DFT results

gaseous MoO2(OH)2⁺, doublet, cation of: dihydroxodioxomolybdenum; ωB97X-D3(BJ); distance from the Mo centre to the nearest ligand O atom: 1.637 Å; longest center-to-ligand Mo–O distance: 1.833 Å; smallest ∠(O–Mo–O): 101 degrees; ∠(O–Mo–O)_max: 112 degrees
gaseous MoO2Et⁻, singlet, rearranged, anion of: ethyldioxomolybdenum; ωB97X-D3(BJ); minimum Mo-O distance: 1.719 Å; minimum Mo-C distance: 2.140 Å
gaseous MoO2(OEt)⁻, singlet, anion of: ethoxodioxomolybdenum; ωB97X-D3(BJ); distance from the Mo centre to the nearest ligand O atom: 1.715 Å; longest center-to-ligand Mo–O distance: 1.913 Å; smallest ∠(O–Mo–O): 117 degrees; ∠(O–Mo–O)_max: 122 degrees
gaseous MoO2(acac)2, acac: acetylacetonato; PBE0-D3(BJ); shortest Mo-O distance, centre to ligand: 1.675 Å; longest Mo-O bond length, centre to ligand: 2.218 Å; IAO atomic charge at the Mo center: 1.81 e; Q$_{Bader}$ of the central Mo: 2.79 e
gaseous MoO2Cl2(OH2)⁺, doublet, cation of: aquadichlorodioxomolybdenum; ωB97X-D3(BJ); distance from the Mo centre to the nearest ligand O atom: 1.644 Å; longest center-to-ligand Mo–O distance: 2.139 Å; distance from the Mo centre to the nearest ligand Cl atom: 2.340 Å; longest center-to-ligand Mo–Cl distance: 2.428 Å; Cl-Mo-Cl bond angle: 65 degrees; narrowest Cl–Mo–O angle: 82 degrees
gaseous MoO2Cl2(AsH3)⁻, doublet, in loosely held pieces, anion of: (arsine)dichlorodioxomolybdenum; ωB97X-D3(BJ); minimum Mo-O distance: 1.702 Å; minimum Mo-Cl distance: 2.349 Å; d(Mo–As): 3.903 Å